DFT results

## forsterite (magnesium orthosilicate) [#62]
r²SCAN results
longest distance from Si to its first shell of neighbours: 1.659 Å

## cubic titanium monoxide
revPBE results
calculated band gap: 0.0 eV

## ScAlN₂ [#156], ε_[112̄0] = -1.2%, uniaxial
GLLB-SC results
electron effective mass: 0.33 m_e

## LaYV₂O₆ [#31], +1.5% shear deformation between [001] and [100]
GGA-PBEsol results
mean distance to the nearest neighbour: 2.049 Å
shortest distance from V to its first shell of neighbours: 1.971 Å
longest distance from V to its first shell of neighbours: 2.010 Å

## Sr₃GeSe [#156]
r²SCAN results
remark: doubtful
hole mass (harmonic mean over directions): 0.600 m_e

## Y₂Sc₂AlN₅ [#160]
PET-OMAD-S (machine-learned potential) results
shear modulus (Hill average): 123.5 GPa
Young's modulus (Hill average): 304.1 GPa
elastic constant C11: 355.4 GPa
elastic constant C12: 117.9 GPa
elastic constant C13: 89.05 GPa
elastic constant C33: 392.9 GPa

## MgPb₄S₃Se₂ [#8], +4.5% shear deformation between [001] and [010]
GGA-PBE results
calculated smallest direct gap: 1.102 eV

## MnPtNi6 [Pmm2]
LDA results
magnetic moment: 0.9 μB/atom

## TaNbN₂ [#187], +3% (112̄0) biaxial strain
GGA-PBE results
lowest optical phonon at the zone centre (negative if imaginary): 129.2 cm⁻¹

## GaAlNP [#156]
PBEsol0 results
remark: doubtful: the run may have ended in a false, metastable or unconverged electronic or spin state
calculated band gap: 0.8 eV

## Li4MnCo3O8 [P2/m]
GGA-PBE results
volume: 9 Å³/atom

## Bi₄PO₄I [#12]
SevenNet-0 (machine-learned potential) results
shear modulus (Hill average): 28.84 GPa
Young's modulus (Hill average): 72.90 GPa
Poisson's ratio (Hill average): 0.264
longitudinal speed of sound in a polycrystal: 3.182 km/s
transverse speed of sound in a polycrystal: 1.802 km/s
elastic Debye temperature: 220.6 K

## TaV₄WC₆ [#174]
r²SCAN results
lattice constant a: 5.010 Å
lattice constant c: 5.450 Å
density: 8.979 g/cm³
mean distance to the nearest neighbour: 2.139 Å
shortest distance from W to its first shell of neighbours: 2.139 Å
longest distance from W to its first shell of neighbours: 2.139 Å

## Ti₄B₃C [#6], +0.8% (001) biaxial strain
PET-OMAD-S (machine-learned potential) results
energy relative to the unstrained cell: 1.945 meV/atom
mean in-plane stress, positive in tension: 3.836 GPa

## PbGe7 [P3m1]
GGA-PBEsol results
formation energy: 0.1 eV/atom

## ZnTiI₆ [#148]
LDA results
formation energy: -1.0 eV/atom